{"compound": "Mo2Zn9Ga3", "space_group": "P-3m1, no. 164", "method": "DFT (r2SCAN)", "(1/ρ)(dρ/dT) at 300 K [% per K]": 0.36, "specific electrical resistance at 77 K [μΩ·cm]": 4.1, "300 K resistivity of a 8 nm line along the most conductive of the three axes [μΩ·cm]": 39, "electronic mean free path λ at T = 300 K weighted by contribution to the current [nm]": 8.0, "transport relaxation time τ_tr (Drude model, 300 K) [fs]": 11, "electronic heat conductivity λ_e at 300 K by the Wiedemann–Franz–Lorenz law [W m⁻¹ K⁻¹]": 28}
{"compound": "thortveitite (scandium disilicate)", "space_group": "C2/m, no. 12", "method": "DFT (r2SCAN)", "electronic dielectric constant": 3.33, "ionic permittivity": 6.44, "optical refractive index": 1.83, "refractive index anisotropy (Δn)": 0.077, "reflectance in the transparent region below the gap": 0.085, "electronic polarisability [Å³ per formula unit]": 13.2, "observed": "refractive index 1.793 (thortveitite, single crystal, at 589 nm, middle principal value)"}